1. FeMn2S4 (space group Cm), V_Mn[0] center (4-fold site), 28-atom supercell: PBEsol+DMFT maximum long-time d-shell magnetic moment in the paramagnetic phase 4.003 μB, maximum equal-time d-shell moment 4.115 μB
2. MnAgAl2 (space group P4/mmm): PBEsol+DMFT maximum long-time d-shell magnetic moment in the paramagnetic phase 2.480 μB, maximum equal-time d-shell moment 2.908 μB
3. MgFe6Ge4, (0001)-oriented film, film thickness ~13 Å, plane indexed on the ordered lattice, Sn replacing the outermost Ge atoms: PBEsol+DMFT maximum long-time d-shell magnetic moment in the paramagnetic phase 1.609 μB, maximum equal-time d-shell moment 2.239 μB, quasiparticle mass enhancement factor m*/mb 3.411
4. Y4FeGe8 (space group Pmm2): PBEsol+DMFT maximum long-time d-shell magnetic moment in the paramagnetic phase 0.995 μB, maximum equal-time d-shell moment 1.933 μB
5. CoPtSi (space group F-43m), (110) surface, 9.6 Å film: PBEsol+DMFT maximum long-time d-shell magnetic moment in the paramagnetic phase 0.935 μB, maximum equal-time d-shell moment 1.543 μB, quasiparticle mass enhancement factor m*/mb 2.640
6. Fe4PtPd2Ni3 (space group P4mm): PBEsol+DMFT maximum long-time d-shell magnetic moment in the paramagnetic phase 2.574 μB, maximum equal-time d-shell moment 2.795 μB
7. CrMnAl (space group I4mm): PBEsol+DMFT maximum long-time d-shell magnetic moment in the paramagnetic phase 0.165 μB, maximum equal-time d-shell moment 1.965 μB, quasiparticle mass enhancement factor m*/mb 1.327
8. Hf2TiInN (space group P4/mmm): PBEsol+DMFT maximum long-time d-shell magnetic moment in the paramagnetic phase 0.340 μB, maximum equal-time d-shell moment 1.588 μB
9. BaMn2Ge2(101) (space group I4/mmm), 3.8 Å thick layer: PBEsol+DMFT maximum long-time d-shell magnetic moment in the paramagnetic phase 3.320 μB, maximum equal-time d-shell moment 3.511 μB
10. RbCoCl3 (space group P63/mmc): PBEsol+DMFT maximum long-time d-shell magnetic moment in the paramagnetic phase 2.850 μB, maximum equal-time d-shell moment 2.877 μB
11. L12 FePd3, Zr_Pd center, site fraction 1/24: PBEsol+DMFT maximum long-time d-shell magnetic moment in the paramagnetic phase 2.951 μB, maximum equal-time d-shell moment 3.059 μB
12. Fe4Ni5(100) (space group I4/mmm), 7.5 Å thick layer: PBEsol+DMFT maximum long-time d-shell magnetic moment in the paramagnetic phase 2.746 μB, maximum equal-time d-shell moment 2.897 μB
13. FeAu2Ag6 (space group P-1): PBEsol+DMFT maximum long-time d-shell magnetic moment in the paramagnetic phase 2.760 μB, maximum equal-time d-shell moment 2.846 μB
14. Fe11Si5 (space group Pm-3m), Bi_Si center (site 3 of 3), dopant: Bi, 20%: PBEsol+DMFT maximum long-time d-shell magnetic moment in the paramagnetic phase 2.396 μB, maximum equal-time d-shell moment 2.627 μB
15. hcp Co: PBEsol+DMFT maximum long-time d-shell magnetic moment in the paramagnetic phase 0.680 μB, maximum equal-time d-shell moment 1.598 μB
16. YRuSn2(001) (space group Cmcm), 3.7 Å thick layer: PBEsol+DMFT maximum long-time d-shell magnetic moment in the paramagnetic phase 0.206 μB, maximum equal-time d-shell moment 1.509 μB, quasiparticle mass enhancement factor m*/mb 1.106
17. TiCo7Ni (space group Imm2): PBEsol+DMFT maximum long-time d-shell magnetic moment in the paramagnetic phase 0.620 μB, maximum equal-time d-shell moment 1.609 μB, quasiparticle mass enhancement factor m*/mb 1.922
18. CrPd5P (space group P4/mmm), neutral Pd vacancy (12-fold site), 28-atom cell: PBEsol+DMFT maximum long-time d-shell magnetic moment in the paramagnetic phase 4.322 μB, maximum equal-time d-shell moment 4.413 μB
19. Rb2NaRhCl6(10-10) (space group P-3m1), 12.0 Å thick layer: PBEsol+DMFT maximum long-time d-shell magnetic moment in the paramagnetic phase 0.036 μB, maximum equal-time d-shell moment 1.083 μB
20. Ti5Se2S2 (space group C2/m): PBEsol+DMFT maximum long-time d-shell magnetic moment in the paramagnetic phase 0.235 μB, maximum equal-time d-shell moment 1.641 μB, quasiparticle mass enhancement factor m*/mb 1.259
21. Sr2TiRuO6 (space group Fm-3m): PBEsol+DMFT maximum long-time d-shell magnetic moment in the paramagnetic phase 1.535 μB, maximum equal-time d-shell moment 1.980 μB
22. NbCo4Ag (space group F-43m): PBEsol+DMFT maximum long-time d-shell magnetic moment in the paramagnetic phase 0.431 μB, maximum equal-time d-shell moment 1.757 μB, quasiparticle mass enhancement factor m*/mb 1.722
23. CrZnSF5 (space group P1), Hg_Zn center (4-fold site), site fraction 1/4: PBEsol+DMFT maximum long-time d-shell magnetic moment in the paramagnetic phase 2.932 μB, maximum equal-time d-shell moment 3.015 μB
24. TiW2Al9 (space group Fmmm): PBEsol+DMFT maximum long-time d-shell magnetic moment in the paramagnetic phase 0.000 μB, maximum equal-time d-shell moment 1.621 μB, quasiparticle mass enhancement factor m*/mb 1.018
25. TiV2C2 (space group Immm): PBEsol+DMFT maximum long-time d-shell magnetic moment in the paramagnetic phase 0.092 μB, maximum equal-time d-shell moment 1.759 μB
26. Hf6VZn5 (space group Cmmm): PBEsol+DMFT maximum long-time d-shell magnetic moment in the paramagnetic phase 1.062 μB, maximum equal-time d-shell moment 2.064 μB, quasiparticle mass enhancement factor m*/mb 1.435
27. Ti4CrN5 (space group R-3m), V_Ti[0] center (site 1 of 2), 40-atom supercell: PBEsol+DMFT maximum long-time d-shell magnetic moment in the paramagnetic phase 2.016 μB, maximum equal-time d-shell moment 2.499 μB
28. HfTiSSe3 (space group P3m1), I_Se center (site 6 of 6), site fraction 1/18: PBEsol+DMFT maximum long-time d-shell magnetic moment in the paramagnetic phase 0.061 μB, maximum equal-time d-shell moment 1.456 μB
29. SrRuSi3(100) (space group I4mm), 4.2 Å thick layer: PBEsol+DMFT maximum long-time d-shell magnetic moment in the paramagnetic phase 0.142 μB, maximum equal-time d-shell moment 1.447 μB, quasiparticle mass enhancement factor m*/mb 1.093
30. Rh2In3 (space group P-3m1): PBEsol+DMFT maximum long-time d-shell magnetic moment in the paramagnetic phase 0.062 μB, maximum equal-time d-shell moment 1.133 μB, quasiparticle mass enhancement factor m*/mb 1.083
31. WMo2Ge6(100) (space group Fmmm), 4.7 Å thick layer: PBEsol+DMFT maximum long-time d-shell magnetic moment in the paramagnetic phase 0.177 μB, maximum equal-time d-shell moment 1.803 μB, quasiparticle mass enhancement factor m*/mb 1.084
32. Ti6C3O2 (space group C2/m): PBEsol+DMFT maximum long-time d-shell magnetic moment in the paramagnetic phase 0.057 μB, maximum equal-time d-shell moment 1.535 μB, quasiparticle mass enhancement factor m*/mb 1.156